DFT results

Task: estimate the PBEsol result for Zn₃InAlSe₆ in R3.
Answer: optical extinction coefficient at a wavelength of 193 nm 2.333

Q: What does vdW-DF2 give for AsSeCl in P21/m?
A: The optical extinction coefficient at a wavelength of 193 nm is 1.339.

Q: What does rev-vdW-DF2 give for La2PbI2 in R-3m?
A: The optical extinction coefficient at a wavelength of 193 nm is 1.842.

Q: What does r2SCAN give for RuPtAl2 in P4/mmm (remark: doubtful: two programs disagree under PBEsol)?
A: The optical extinction coefficient at a wavelength of 193 nm is 1.523.